Computed values

HfTiGe2O8 (I-4) (superlattice with 1/1 periodicity) was studied in DFT (r2SCAN) (remark: doubtful), where its average electron effective mass equals 6.92 m0.

Within PBEsol+D3(BJ)-ATM, niobium subcarbide (P-3m1) is found to have a calculated electronic band gap of 0.00 eV. In experiments on NbC0.5 (alloy, orthorhombic), the band gap is 0 eV (a metal, no gap).

Within hybrid DFT (HSE06), La2Y2GePTe2 (Cmm2) (superlattice with 2/2 periodicity) is found to have a mean atomic volume of 29.0 A^3/atom.

Within DFT-PBEsol, CaMgPN3 (Cm) (superlattice with 2/2 periodicity) is found to have an E_f of -1.08 eV per atom.

Rh3Co (Pm-3m) was studied in DFT (r2SCAN), where its net spin moment equals 1.00 Bohr magnetons per atom.

Co2Zn2SnGe (Amm2) (superlattice with 1/1 periodicity) was studied in vdW-DF, where its average DOS within approximately ±0.4 eV of the Fermi level equals 0.613 states/eV per atom.

Within DFT (r2SCAN), MnRuAs4 (P2/m) is found to have a net spin moment of 0.37 Bohr magnetons per atom.

TiSnSe2S2 (P2/m) (superlattice with 2/2 periodicity) was studied in rev-vdW-DF2, where its average DOS within approximately ±0.4 eV of the Fermi level equals 0.316 states/eV per atom.

Within DFT (r2SCAN), Mg2YSi2 (I4/mmm) is found to have a mean atomic volume of 20.1 A^3/atom.

An ultrathin sheet of Ca2In2S5 (180°-twisted bilayer, S-on-S stacking) was studied in r2SCAN+D3(BJ), where its calculated minimum direct energy gap equals 1.261 eV.

Within DFT (r2SCAN), Hf2Zr2C3S (Cmm2) (superlattice with 2/2 periodicity) is found to have a calculated electronic band gap of 0.00 eV.

Within DFT-PBEsol, Cs2Cd2PBi (P4mm) is found to have a calculated electronic band gap of 0.00 eV.

titanium tin carbide MAX phase (P6_3/mmc) was studied in WC, where its average DOS within approximately ±0.4 eV of the Fermi level equals 0.505 states/eV per atom.

Within hybrid DFT (HSE06), Hg2BiSbAs2 (Pm) (superlattice with 1/1 periodicity) is found to have a calculated electronic band gap of 0.00 eV.

Sr3Pb3Sn2O2 (R-3m) (superlattice with 2/2 periodicity) was studied in DFT (r2SCAN), where its average DOS within approximately ±0.4 eV of the Fermi level equals 0.272 states/eV per atom.

Within MACE-MPA-0 (machine-learned potential), CaNiPdGeSi (Pma2) (superlattice with 2/2 periodicity) is found to have a mean atomic volume of 17.3 A^3/atom.